First-principles data

compound, symmetry, method, result
Ca-Zr-Rh compound CaZrRh₂, "P4/mmm, No. 123", DFT (r2SCAN), interband ε2 (3 eV) 9.6; interband ε2 (5 eV) 11
gold tin germanide (Au₇Sn₂Ge₂), "C2/m, No. 12", DFT (r2SCAN), interband ε2 (3 eV) 9.0; interband ε2 (5 eV) 5.4
Pd5ZnAs, P4/mmm, DFT (r2SCAN), interband ε2 (0.5 eV) 17; interband ε2 (0.75 eV) 26; interband ε2 (1 eV) 33; interband ε2 (1.25 eV) 39; interband ε2 (1.5 eV) 35; interband ε2 (2 eV) 23
Ti-Pd-Al compound TiPd₁₂Al₃, "P4/mmm, No. 123", DFT (r2SCAN), interband ε2 (3 eV) 16; interband ε2 (5 eV) 5.4
Sm-Zn compound SmZn₅, "P6/mmm, No. 191", DFT (r2SCAN), interband ε2 (3 eV) 22; interband ε2 (5 eV) 8.0
Ti₄SbAsN₂, "P6̄m2, No. 187", DFT (r2SCAN), interband ε2 (3 eV) 14; interband ε2 (5 eV) 9.4
yttrium silver silicide (Y₂AgSi), "Amm2, No. 38", DFT (r2SCAN), interband ε2 (0.5 eV) 40; interband ε2 (0.75 eV) 23; interband ε2 (1 eV) 23; interband ε2 (1.25 eV) 26; interband ε2 (1.5 eV) 15; interband ε2 (2 eV) 17
Y5SiS5, C2/m, DFT (r2SCAN), interband ε2 (0.5 eV) 2.6; interband ε2 (0.75 eV) 0.87; interband ε2 (1 eV) 2.2; interband ε2 (1.25 eV) 2.2; interband ε2 (1.5 eV) 3.1; interband ε2 (2 eV) 5.7
Ca-Ti-Rh compound CaTi₂Rh₂, "I4/mmm, No. 139", DFT (r2SCAN), interband ε2 (0.5 eV) 44; interband ε2 (0.75 eV) 33; interband ε2 (1 eV) 24; interband ε2 (1.25 eV) 21; interband ε2 (1.5 eV) 21; interband ε2 (2 eV) 15
La-Rh-Ir-Sn compound La₃RhIr₂Sn₃, "P6̄2m, No. 189", DFT (r2SCAN), interband ε2 (0.5 eV) 44; interband ε2 (0.75 eV) 22; interband ε2 (1 eV) 20; interband ε2 (1.25 eV) 20; interband ε2 (1.5 eV) 22; interband ε2 (2 eV) 19
Y₅Se₅S₂, "C2/m, No. 12", r2SCAN+rVV10, interband ε2 (3 eV) 0.99; interband ε2 (5 eV) 9.1
Ba-Cu-In compound BaCu₂In, "R3̄m, No. 166", DFT (r2SCAN), interband ε2 (3 eV) 4.6; interband ε2 (5 eV) 3.6
Sc-Ni-Al compound ScNiAl₅, "P4/mmm, No. 123", DFT (r2SCAN), interband ε2 (0.5 eV) 14; interband ε2 (0.75 eV) 15; interband ε2 (1 eV) 17; interband ε2 (1.25 eV) 20; interband ε2 (1.5 eV) 20; interband ε2 (2 eV) 29
W-Al compound WAl, "P4/nmm, No. 129", DFT (r2SCAN), interband ε2 (0.5 eV) 6.3; interband ε2 (0.75 eV) 5.6; interband ε2 (1 eV) 6.0; interband ε2 (1.25 eV) 7.7; interband ε2 (1.5 eV) 10; interband ε2 (2 eV) 11
V-Cr-Mn compound V₅Cr₄Mn, "P4/mmm, No. 123", DFT (r2SCAN), interband ε2 (3 eV) 33; interband ε2 (5 eV) 9.3
scandium niobium rhodium boride (Sc₂NbRh₅B₂), "P4/mbm, No. 127", DFT (r2SCAN), interband ε2 (3 eV) 21; interband ε2 (5 eV) 13
yttrium silver silicide (Y₃Ag₄Si₄), "Immm, No. 71", DFT (r2SCAN), interband ε2 (3 eV) 11; interband ε2 (5 eV) 9.3
Ba6Au2Zn, Fmmm, r2SCAN+rVV10, interband ε2 (3 eV) 5.6; interband ε2 (5 eV) 3.5
tungsten rhodium boride (W₂RhB₂), "Immm, No. 71", DFT (r2SCAN), interband ε2 (3 eV) 18; interband ε2 (5 eV) 12
Ba-Au-Ga compound Ba₂Au₅Ga₅, "Amm2, No. 38", DFT (r2SCAN), interband ε2 (0.5 eV) 48; interband ε2 (0.75 eV) 48; interband ε2 (1 eV) 35; interband ε2 (1.25 eV) 34; interband ε2 (1.5 eV) 34; interband ε2 (2 eV) 25
La₆TeSe₃S₂, "C2/m, No. 12", r2SCAN+rVV10, interband ε2 (0.5 eV) 50; interband ε2 (0.75 eV) 16; interband ε2 (1 eV) 7.0; interband ε2 (1.25 eV) 4.1; interband ε2 (1.5 eV) 3.1; interband ε2 (2 eV) 2.3
Ba3Pd7Pt2, R-3m, DFT (r2SCAN), interband ε2 (3 eV) 14; interband ε2 (5 eV) 6.5
Zr2RuCu, P4/mmm, DFT (r2SCAN), interband ε2 (0.5 eV) 47; interband ε2 (0.75 eV) 37; interband ε2 (1 eV) 24; interband ε2 (1.25 eV) 29; interband ε2 (1.5 eV) 23; interband ε2 (2 eV) 21
Yb-Ni-Au compound YbNi₄Au, "F4̄3m, No. 216", DFT (r2SCAN), interband ε2 (3 eV) 8.4; interband ε2 (5 eV) 6.0
niobium nickel telluride (NbNi₆Te₂), "I4mm, No. 107", DFT (r2SCAN), interband ε2 (0.5 eV) 54; interband ε2 (0.75 eV) 50; interband ε2 (1 eV) 46; interband ε2 (1.25 eV) 34; interband ε2 (1.5 eV) 32; interband ε2 (2 eV) 27
Ca-Ag-In compound Ca₃AgIn, "Cmcm, No. 63", DFT (r2SCAN), interband ε2 (3 eV) 5.5; interband ε2 (5 eV) 3.7
La2Pd3PtAs4, P-4m2, DFT (r2SCAN), interband ε2 (0.5 eV) 69; interband ε2 (0.75 eV) 48; interband ε2 (1 eV) 33; interband ε2 (1.25 eV) 18; interband ε2 (1.5 eV) 15; interband ε2 (2 eV) 13
HoAuGe, P63mc, DFT (r2SCAN), interband ε2 (0.5 eV) 13; interband ε2 (0.75 eV) 14; interband ε2 (1 eV) 11; interband ε2 (1.25 eV) 13; interband ε2 (1.5 eV) 16; interband ε2 (2 eV) 31
NiB4, Cm, DFT (r2SCAN), interband ε2 (3 eV) 10; interband ε2 (5 eV) 8.4
Zn-Ga compound Zn₃Ga₇, "C2/m, No. 12", DFT (r2SCAN), interband ε2 (3 eV) 8.2; interband ε2 (5 eV) 1.5
HoRhIn, P-62m, DFT (r2SCAN), interband ε2 (0.5 eV) 102; interband ε2 (0.75 eV) 69; interband ε2 (1 eV) 35; interband ε2 (1.25 eV) 28; interband ε2 (1.5 eV) 18; interband ε2 (2 eV) 13
barium monosilicide, "Cmcm, No. 63", DFT (r2SCAN), interband ε2 (0.5 eV) 13; interband ε2 (0.75 eV) 12; interband ε2 (1 eV) 9.4; interband ε2 (1.25 eV) 8.1; interband ε2 (1.5 eV) 7.4; interband ε2 (2 eV) 9.5